HgBiAs, (11-20) film, about 8 Å thick, with In for the outermost Hg
functional: HSE06
remark: doubtful: this k-mesh is coarse for a metal
work function: 3.84 eV

Nb10Ge7 (P-31m, No. 162), neutral interstitial H (H_i), 34-atom supercell
functional: LDA
density of states within about 0.4 eV of the Fermi level: 0.520 states/eV per atom